Calculated properties

Calculations on the etch step (*O)Si(OH)3 + HF(g) → *OH + SiF(OH)3(g) (HF breaking the last Si-O back bond; once the site has reacted with 2 H2O) on amorphous SiO2 with a surface OH density of 4.1 nm⁻² (at the silicon atom originally bound to oxygen at 1.61, 1.61, 1.63 and 1.65 Å, with the 1.63 Å bond being cleaved, 1.45 nm² slab model) with r²SCAN+rVV10 (remark: not checked against measurements; one patch of a glass that a learned potential made; one site of one small amorphous model; the surface is metastable, as it has a lower form) yield an adsorption energy of the pre-reaction complex (negative if exothermic) of -0.70 eV, an E_rxn (non-interacting products minus non-interacting reactants) of 0.25 eV, a ΔE (separated reactants → adsorbed products) of -0.83 eV and a desorption energy of the gas-phase product of 1.08 eV.